Simulation summary

Task: estimate the r2SCAN+rVV10//rev-vdW-DF2 result for the CO₂/HfSi(210) adsorption system (Si-terminated surface, crystal axes chosen so that b < c < a) (remark: the same calculation in rev-vdW-DF2 missed its lab check).
Answer: E_ads (negative if bound) -1.51 eV and formation energy referenced to gas-phase H₂O, CH₄ and H₂ 0.82 eV